Within LAK on r2SCAN geometries, an O atom (bonded to 1 In and 2 Zn; 3.51 Å from the defect) at interstitial H (charge -1; as a hydroxyl; nearest metals Zn at 2.3 Å, In at 2.5 Å, In at 2.6 Å, In at 3.0 Å and Ga at 3.5 Å) in low-density amorphous InGaZnO4 (5.53 g/cm³) (remark: such values missed their lab check; a learned potential made the glass; metals trap two of the electrons, and in HSE06 such forms are almost never as stable as charge +1; includes a lasting rearrangement of the glass) is found to have a C_Q(¹⁷O) of 3.66 MHz.